Calculated properties

crystal  space group  theory  ΔH_f [eV per atom]
C18H16O2  P21/c  r2SCAN+rVV10  -0.11
NaMoP2O7  P21/c  r2SCAN+U  -2.45
ScZr4Zn  P4/mmm  DFT (r2SCAN)  -0.07
Ba6MgGa  I4/mmm  DFT (r2SCAN)  -0.12
Ca2Zn10Al  Pnnm  DFT (r2SCAN)  -0.20
La3Rh2Au4  C2/m  DFT (r2SCAN)  -0.74
Nb4PdIn  Cmmm  DFT (r2SCAN)  -0.22
CsTlUTe3  P21/m  r2SCAN+rVV10  -0.94